* tetragonal BaAgZnGa2 (I-4m2): HSE06 ΔEf -0.32 eV atom⁻¹
* TiNbMo2 (Fm-3m): LDA K0 219 GPa